First-principles data

compound  symmetry  system  theory  result
Zn2PN3  Cmc21, #36  Ga atom occupying a Zn lattice site (Ga_Zn)  the study of a defect (r²SCAN, against HSE06's band edges, with one trapped carrier's self-interaction removed)  defect formation enthalpy at mid-gap EF under the growth conditions most favourable to the defect 0.80 eV
ZnMoO4  P-1  interstitial Zn  the study of a defect (r²SCAN, against HSE06's band edges)  defect formation enthalpy at mid-gap EF under the growth conditions most favourable to the defect 0.36 eV; interstitial formation energy at mid-gap (elemental reference) -0.77 eV
brookite (titanium dioxide)  -  Cu in an interstitial position (Cu_i)  the study of a defect (r²SCAN, against HSE06's band edges)  defect formation enthalpy at mid-gap EF under the growth conditions most favourable to the defect 0.15 eV; interstitial formation energy at mid-gap (elemental reference) 0.15 eV
beta-yttrium fluoride  -  Ca atom occupying an Y lattice site (Ca_Y)  the study of a defect (r²SCAN, against HSE06's band edges, with one trapped carrier's self-interaction removed)  defect formation enthalpy at mid-gap EF under the growth conditions most favourable to the defect -1.81 eV
alacranite (As8S9)  P2/c, #13  P atom occupying a S lattice site (P_S)  the study of a defect (r²SCAN+rVV10, against HSE06's band edges)  defect formation enthalpy at mid-gap EF under the growth conditions most favourable to the defect 1.71 eV
chalcopyrite magnesium germanium arsenide  -  In atom occupying a Mg lattice site (In_Mg)  the study of a defect (r²SCAN, against HSE06's band edges)  defect formation enthalpy at mid-gap EF under the growth conditions most favourable to the defect 0.23 eV
ZnGaPS  R3m, #160  Ti atom occupying a Ga lattice site (Ti_Ga)  the study of a defect (r²SCAN, against HSE06's band edges)  defect formation enthalpy at mid-gap EF under the growth conditions most favourable to the defect 1.79 eV
InAsS3  Cmc21, #36  H in an interstitial position (H_i)  the study of a defect (r²SCAN+rVV10, against HSE06's band edges)  defect formation enthalpy at mid-gap EF under the growth conditions most favourable to the defect 0.87 eV
Ca2SnO4  Pbam  Cr on Sn's site  the study of a defect (r²SCAN, against HSE06's band edges)  defect formation enthalpy at mid-gap EF under the growth conditions most favourable to the defect 0.57 eV
Ag2CdSnSe2S2  C2, #5  Al in an interstitial position (Al_i)  the study of a defect (r²SCAN+rVV10, against HSE06's band edges)  defect formation enthalpy at mid-gap EF under the growth conditions most favourable to the defect 2.82 eV; interstitial formation energy at mid-gap (elemental reference) -0.04 eV
SnNbO4  Cm, #8  Cu in an interstitial position (Cu_i)  the study of a defect (r²SCAN, against HSE06's band edges)  defect formation enthalpy at mid-gap EF under the growth conditions most favourable to the defect 1.39 eV; interstitial formation energy at mid-gap (elemental reference) 1.39 eV
Cu2CdSnSeS3  Cm, #8  Mg in an interstitial position (Mg_i)  the study of a defect (r²SCAN, against HSE06's band edges)  defect formation enthalpy at mid-gap EF under the growth conditions most favourable to the defect 2.16 eV; interstitial formation energy at mid-gap (elemental reference) -0.37 eV
6H-silicon carbide  -  Al atom occupying a Si lattice site (Al_Si)  the study of a defect (r²SCAN, against HSE06's band edges, with one trapped carrier's self-interaction removed)  defect formation enthalpy at mid-gap EF under the growth conditions most favourable to the defect 0.73 eV
monoclinic calcium gallate  -  Pd atom occupying a Ga lattice site (Pd_Ga)  the study of a defect (r²SCAN, against HSE06's band edges)  defect formation enthalpy at mid-gap EF under the growth conditions most favourable to the defect 1.97 eV
Ba3ScSb3  P21/c, #14  H in an interstitial position (H_i)  the study of a defect (r²SCAN+rVV10, against HSE06's band edges)  defect formation enthalpy at mid-gap EF under the growth conditions most favourable to the defect 0.79 eV
Bi2OS2  P4/nmm  interstitial Ni  the study of a defect (r²SCAN+rVV10, against HSE06's band edges)  defect formation enthalpy at mid-gap EF under the growth conditions most favourable to the defect 0.29 eV; interstitial formation energy at mid-gap (elemental reference) 0.03 eV
ordered Hf0.5Zr0.5O2  P21/c, #14  Rh atom occupying a Zr lattice site (Rh_Zr)  the study of a defect (r²SCAN, against HSE06's band edges)  defect formation enthalpy at mid-gap EF under the growth conditions most favourable to the defect 0.23 eV
Ir3Si5  P21/c, #14  Ga in an interstitial position (Ga_i)  the study of a defect (r²SCAN, against HSE06's band edges)  defect formation enthalpy at mid-gap EF under the growth conditions most favourable to the defect 1.65 eV; interstitial formation energy at mid-gap (elemental reference) 1.65 eV
BiInTe3  P21/m, #11  Cu in an interstitial position (Cu_i)  the study of a defect (r²SCAN+rVV10, against HSE06's band edges)  defect formation enthalpy at mid-gap EF under the growth conditions most favourable to the defect 0.62 eV; interstitial formation energy at mid-gap (elemental reference) 0.36 eV
ordered Cd0.5Zn0.5SiP2  I-4, #82  Cr atom occupying a Si lattice site (Cr_Si)  the study of a defect (r²SCAN, against HSE06's band edges)  defect formation enthalpy at mid-gap EF under the growth conditions most favourable to the defect 1.29 eV; E_form (lowest-energy defect site, midgap EF, growth conditions favouring the defect) 1.29 eV
MgP2  Pna21, #33  vanadium atom occupying a P lattice site  the study of a defect (r²SCAN, against HSE06's band edges)  defect formation enthalpy at mid-gap EF under the growth conditions most favourable to the defect 3.81 eV; E_form (lowest-energy defect site, midgap EF, growth conditions favouring the defect) 3.81 eV
stannite Cu2ZnSiTe4  -  S in an interstitial position (S_i)  the study of a defect (r²SCAN+rVV10, against HSE06's band edges)  defect formation enthalpy at mid-gap EF under the growth conditions most favourable to the defect 2.15 eV; interstitial formation energy at mid-gap (elemental reference) 1.03 eV
C2H6P2S6  P21/c  B on C's site  the study of a defect (r²SCAN+rVV10, against HSE06's band edges)  defect formation enthalpy at mid-gap EF under the growth conditions most favourable to the defect 2.67 eV
2H-tungsten disulfide  -  N atom occupying a S lattice site (N_S)  the study of a defect (r²SCAN+rVV10, against HSE06's band edges)  defect formation enthalpy at mid-gap EF under the growth conditions most favourable to the defect 0.86 eV
Zn2TaN3  Cmc21, #36  F in an interstitial position (F_i)  the study of a defect (r²SCAN, against HSE06's band edges)  defect formation enthalpy at mid-gap EF under the growth conditions most favourable to the defect 2.75 eV; interstitial formation energy at mid-gap (elemental reference) -1.14 eV
ordered Bi2Se0.5S2.5  C2/m, #12  Zn in an interstitial position (Zn_i)  the study of a defect (r²SCAN+rVV10, against HSE06's band edges)  defect formation enthalpy at mid-gap EF under the growth conditions most favourable to the defect -1.08 eV; interstitial formation energy at mid-gap (elemental reference) -2.27 eV
silicon  -  substitutional Tl (Tl_Si)  the study of a defect (r²SCAN, against HSE06's band edges)  defect formation enthalpy at mid-gap EF under the growth conditions most favourable to the defect 2.18 eV
TbSeBr  Pmmn  interstitial H  the study of a defect (r²SCAN+rVV10, against HSE06's band edges)  defect formation enthalpy at mid-gap EF under the growth conditions most favourable to the defect 1.73 eV
Mg2TeSe  R3m  As on Te's site  the study of a defect (r²SCAN+rVV10, against HSE06's band edges)  defect formation enthalpy at mid-gap EF under the growth conditions most favourable to the defect 0.81 eV
alpha-PbO2-type magnesium fluoride  -  Be in an interstitial position (Be_i)  the study of a defect (r²SCAN, against HSE06's band edges)  defect formation enthalpy at mid-gap EF under the growth conditions most favourable to the defect -0.82 eV; interstitial formation energy at mid-gap (elemental reference) -0.82 eV
BN  P63/mmc  C on N's site  the study of a defect (r²SCAN+rVV10, against HSE06's band edges, with one trapped carrier's self-interaction removed)  defect formation enthalpy at mid-gap EF under the growth conditions most favourable to the defect 1.51 eV
Cd5ZnO6  C2/m, #12  S in an interstitial position (S_i)  the study of a defect (r²SCAN, against HSE06's band edges)  defect formation enthalpy at mid-gap EF under the growth conditions most favourable to the defect -0.07 eV; interstitial formation energy at mid-gap (elemental reference) -1.08 eV